Calculated properties

Task: estimate the PET-MAD-S 1.6 (machine-learned potential) result for Ti3Zn2N (space group P4132).
Answer: cell volume per atom 13.1 Å3/atom

Q: What does PET-OMAD-S (machine-learned potential) give for tetragonal ordered BaIn2.5Ga1.5 (space group P-4m2)?
A: The cell volume per atom is 26.4 Å3/atom.

Q: What does SevenNet-0 (machine-learned potential) give for tetragonal Zn4Ag4Au (space group I4/mmm)?
A: The cell volume per atom is 16.6 Å3/atom.

Task: estimate the HSE06 result for triclinic Ga2InAs2Sb (space group P1).
Answer: cell volume per atom 26.6 Å3/atom

Q: What does PBEsol give for orthorhombic Au2Pd6Nb (space group Immm)?
A: The cell volume per atom is 15.3 Å3/atom.

Q: What does r2SCAN+rVV10 give for triclinic CdPbBr2I2 (space group P-1)?
A: The cell volume per atom is 35.7 Å3/atom.

Q: What does SevenNet-l3i5 (machine-learned potential) give for cubic Cu3ZnO4 (space group Pm-3m)?
A: The cell volume per atom is 9.6 Å3/atom.

Task: estimate the PET-OMAD-S (machine-learned potential) result for tetragonal Y3PSb2 (space group I4/mmm).
Answer: cell volume per atom 26.4 Å3/atom

Q: What does r2SCAN+D3(BJ)-ATM give for Sc4IrCu2Zn (space group R-3m)?
A: The cell volume per atom is 17.0 Å3/atom.

Q: What does PBEsol give for LaSe2 (space group Immm)?
A: The cell volume per atom is 28.3 Å3/atom.

Q: What does PET-OMat-S (machine-learned potential) give for cubic AgNi4Nb (space group F-43m)?
A: The cell volume per atom is 12.8 Å3/atom.

Q: What does r2SCAN give for tetragonal AlInMg (space group P4/nmm)?
A: The cell volume per atom is 20.9 Å3/atom.

Q: What does PET-OMAD-S (machine-learned potential) give for Pt2GeSn (space group Pmmn)?
A: The cell volume per atom is 18.4 Å3/atom.

Q: What does PET-OMat-S (machine-learned potential) give for V3RuTe6 (space group R-3) (remark: not the ground state)?
A: The cell volume per atom is 23.9 Å3/atom.

Q: What does PET-MAD-S 1.6 (machine-learned potential) give for monoclinic ZnCu2SiSe3Te (space group Cm)?
A: The cell volume per atom is 22.4 Å3/atom.

Task: estimate the MS-B86bl result for Hf2NiSi2 (space group P4/mbm).
Answer: cell volume per atom 15.5 Å3/atom

Task: estimate the SevenNet-0 (machine-learned potential) result for cubic Al4Ag3Ni5Ti4 (space group P-43m).
Answer: cell volume per atom 14.3 Å3/atom

Task: estimate the CHGNet 0.3.0 (machine-learned potential) result for orthorhombic CoTeO3 (space group Pnma) (remark: not the ground state).
Answer: cell volume per atom 12.3 Å3/atom

Task: estimate the r2SCAN+D3(BJ) result for monoclinic CaLi2Br4 (space group C2/m).
Answer: cell volume per atom 27.6 Å3/atom

Q: What does EAM (force field) give for cubic AlAuTi (space group F-43m)?
A: The cell volume per atom is 20.7 Å3/atom.

Q: What does optPBE-vdW give for tetragonal Cu2Sr2GeSi (space group P4mm)?
A: The cell volume per atom is 22.6 Å3/atom.

Task: estimate the PBEsol result for rhombohedral PuCaO4 (space group R-3m).
Answer: cell volume per atom 12.3 Å3/atom

Q: What does HSE12 give for RuPt4Pd (space group P4/mmm) (remark: doubtful: the cells may be in different spin or electronic states, so their differences needn't come from the stated change)?
A: The cell volume per atom is 14.7 Å3/atom.

Q: What does SevenNet-0 (machine-learned potential) give for monoclinic BiAu4Ca2Ba2Sb3 (space group Cm)?
A: The cell volume per atom is 29.4 Å3/atom.